H_i in a-In-Ga-O (In:Ga = 1:2) (H attached to Ga (1.63 Å) and a second Ga (1.95 Å), 2.44 Å from the closest O, charge state q = -1) was studied in r²SCAN (remark: a learned potential made the glass; this method's wavenumbers just missed their lab check), where its highest harmonic wavenumber of H equals 1676 cm-1 and its Bader charge of H equals -0.47 e.
Within optB86b-vdW, a 5-layer stack of WSe2 in AbA BaB CbC BcB CbC stacking (sites lettered from the bottom, anions in capitals) (remark: not checked against measurements) is found to have a theoretical band gap of 1.05 eV.
Within harmonic transition-state theory on rev-vdW-DF2, the elementary step CH₃NC(CH₃)NCH₂* → CH₃NC(CH₃)NCH* + H* at the Al/Rh-terminated (110) surface of RhAl (remark: this method missed its lab check on barriers) is found to have a log10 of the forward rate constant in s⁻¹ (200 °C) of 7.1, a log10 of the forward rate constant in s⁻¹ (300 °C) of 8.2, a log10 of the forward rate constant in s⁻¹ (400 °C) of 9.0, a log10 of the backward rate constant in s⁻¹ (300 °C, per site at unit coverages) of 7.7 and a log10 of the reaction probability per collision from the gas (300 °C) of 0.0.
gaseous Zr(NH2)4 (name: tetraamidozirconium) was studied in binary-encounter-Bethe (BEB) theory on Hartree-Fock orbitals with an ωB97M-V threshold (remark: not checked against measurements; Hartree-Fock's electronic state may differ from DFT's), where its total electron-impact ionization cross section at 10 eV equals 0.306 Å², its total electron-impact ionization cross section at 12 eV equals 1.22 Å², its total electron-impact ionization cross section at 15 eV equals 2.86 Å², its total electron-impact ionization cross section at 20 eV equals 6.06 Å², its total electron-impact ionization cross section at 30 eV equals 10.5 Å² and its total electron-impact ionization cross section at 50 eV equals 14.2 Å².